Simulation summary

Crystal; Space group; Case; Method; Remark; Result
the gas-phase silylation Ni(CH2CHCH2)Cp + SiH4 → Ni(SiH3)Cp + CH3CHCH2; -; -; transition-state theory with Eckart tunneling on ωB97M-V//ωB97X-D3(BJ); "not checked against measurements; part of the path wasn't followed, so the barrier may be higher; needs a change of spin, so may be far slower"; "common logarithm of the limiting high-pressure reaction probability per collision via the singlet route at 100 °C -15.0; common logarithm of the limiting high-pressure reaction probability per collision via the singlet route at 200 °C -12.6; common logarithm of the limiting high-pressure reaction probability per collision via the singlet route at 300 °C -11.0; common logarithm of the limiting high-pressure reaction probability per collision via the singlet route at 400 °C -9.9"
Si-Si bond cleavage in SiH₂(OH)-SiF₃ (a cluster model of silicon) by HF in aqueous solution; -; 3 additional explicit water molecules, 1 M etchant, associative mechanism; ωB97M-V/C-PCM//B3LYP-D4; this method missed its lab check; "Gibbs free energy barrier at 25 °C (largest rise from the reactants or any preceding minimum, including off-path minima) 42.4 kJ mol⁻¹; log10(k_Eyring/s⁻¹) per bond at 25 °C with 1 mol/L etchant 5.4"
a-InGaZnO (In:Ga:Zn = 3:2:1); -; "O atom (bonded to 2 Ga and 1 Zn; 3.59 Å from the defect) at interstitial H (charge +1; as a hydroxyl; nearest metals Ga at 2.4 Å, In at 2.6 Å, Zn at 2.6 Å, Ga at 2.8 Å and In at 3.1 Å)"; DFT (r2SCAN); "such values missed their lab check; a learned potential made the glass"; "C_Q(¹⁷O) 4.27 MHz; asymmetry parameter η of the electric field gradient tensor 0.81"
ZnInGaO4; R3m; Pt on Zn's site; hybrid DFT (HSE06); a further charge may be stable; q_min (lowest stable charge state) 0.00 e
4H-silicon carbide; P6₃mc; Si on the C site, 4H, defect at C(k), charge state +1 with S = 1/2, symmetry close to C1; r²SCAN on HSE06 geometries; -; "total spin population on the C atoms 0.56 electrons; total spin population on the Si atoms 0.43 electrons"
a-InGaZnO (In:Ga:Zn = 10:1:1); -; "In atom (bonded to 6 O; 3.53 Å from the defect) at interstitial H (charge +1; as a hydroxyl; nearest metals In at 2.5 Å, In at 2.6 Å, Zn at 2.8 Å, In at 3.1 Å and Ga at 3.3 Å)"; LAK on r²SCAN geometries; "such values missed their lab check, which had only other elements; a learned potential made the glass"; C_Q (e²qQ/h) of ¹¹⁵In -224 MHz
wz-ZnO with Mg on 25% of all cation sites, ordered into alternate cation layers along c; -; zero stress, Zn₃₆Mg₁₂O₄₈ supercell, homogeneous polarization switching via the layered hexagonal phase; DFT-LDA; not checked against measurements; "ΔEsw (switching barrier) 72.3 meV per formula unit; ΔE between final and initial polarization states, E_final − E_initial, with dopants kept on their original sites 0.1 meV per formula unit"
bare (110) face of RuAl; -; "surface Al atom (bonded to 6 Ru and 2 Al, and to F of the adsorbate; 0.1 Å above the adsorbate-free surface's top heavy atom; one of 2 alike) beside reacted XeF2 (split into Xe (on Ru), F (on Al) and F (on Al and Ru)), surface coverage 1.00 nm⁻²"; r²SCAN+rVV10; other products may be lower; "minimum Al–Ru bond length 2.51 Å; longest Al–Ru bond 2.74 Å; Al-Al bond length (min) 2.88 Å; d_max(Al–Al) 3.01 Å; bond length between surface Al and adsorbate F 1.76 Å"